Q: What does r²SCAN + SOC give for negative charge carriers (e⁻) in B2 barium sulfide?
A: The thermoelectric power at 900 K and a carrier density of 1e+18 cm⁻³ is -619 μV/K, the thermoelectric power at 900 K and a carrier density of 1e+19 cm⁻³ is -421 μV/K, the thermoelectric power at 900 K and a carrier density of 1e+20 cm⁻³ is -230 μV/K and the thermoelectric power at 900 K and a carrier density of 1e+21 cm⁻³ is -81 μV/K.

Q: What does HSE06 + SOC give for negative charge carriers (e⁻) in LuGaO3 (P6_3/mmc)?
A: The maximum PF/τ at 300 K is 2.4 ×10¹⁰ W/(m K² s), the maximum PF/τ at 600 K is 6.7 ×10¹⁰ W/(m K² s) and the maximum PF/τ at 900 K is 13 ×10¹⁰ W/(m K² s).

Q: What does DFT (r2SCAN) give for RbEu2F8 (C2/m) (remark: may be too low, without LO-TO splitting)?
A: The upper limit of the phonon spectrum is 422 1/cm.

Q: What does DFT (r2SCAN) give for Zr5Si4 (P41212) (at 300 K)?
A: The third-order anharmonic force in classically sampled thermal configurations as a percent of the harmonic force is 12, the 4ph percentage of the scattering rate of heat-carrying modes is 3 and the percent of lattice heat conduction due to interband phonon tunneling is 3.

Q: What does HSE06 + SOC give for negative charge carriers (e⁻) in Mg5CdO6 (C2/m)?
A: The thermoelectric power at 900 K and a carrier density of 1e+18 cm⁻³ is -496 μV/K, the thermoelectric power at 900 K and a carrier density of 1e+19 cm⁻³ is -301 μV/K and the thermoelectric power at 900 K and a carrier density of 1e+20 cm⁻³ is -127 μV/K.

Q: What does DFT (r2SCAN) give for Ba2NbF8 (Cm)?
A: The theoretical direct gap Eg^dir is 0.78 eV.

Q: What does r²SCAN + SOC give for negative charge carriers (e⁻) in copper(I) tetrabromoaluminate (P-42c)?
A: The thermoelectric power at 900 K and a carrier density of 1e+18 cm⁻³ is -496 μV/K, the thermoelectric power at 900 K and a carrier density of 1e+19 cm⁻³ is -301 μV/K and the thermoelectric power at 900 K and a carrier density of 1e+20 cm⁻³ is -128 μV/K.

Q: What does r²SCAN + SOC give for negative charge carriers (e⁻) in magnesium niobate (C2/m)?
A: The thermoelectric power at 600 K and a carrier density of 1e+18 cm⁻³ is -822 μV/K, the thermoelectric power at 600 K and a carrier density of 1e+19 cm⁻³ is -624 μV/K, the thermoelectric power at 600 K and a carrier density of 1e+20 cm⁻³ is -426 μV/K and the thermoelectric power at 600 K and a carrier density of 1e+21 cm⁻³ is -230 μV/K.

Task: estimate the DFT (r2SCAN) result for chalcopyrite ZnSiSb2.
Answer: n (E ⊥ c) 3.754 and nc 3.800

Task: estimate the DFT (r2SCAN) result for NdVO4 (I41/amd) (at 600 K).
Answer: intragrain lattice thermal conductivity along a for a grain size of 100 nm 3.3 W/mK, phonon thermal conductivity in the b direction inside one 100 nm grain 3.3 W/mK and intragranular κ_lat along the c axis (grain size 100 nm) 4.2 W/mK

Task: estimate the DFT (r2SCAN) result for stephanite (Ag5SbS4).
Answer: upper limit of the phonon spectrum 345 1/cm

Task: estimate the DFT (r2SCAN) result for SrSc2O4 (Cmcm).
Answer: optical permittivity ε_opt 4.20, ionic contribution to the dielectric constant 16.6, RI 2.05, birefringence Δn 0.045, electronic zero-frequency reflectivity R(0) 0.119 and αe 10.8 Å³ per formula unit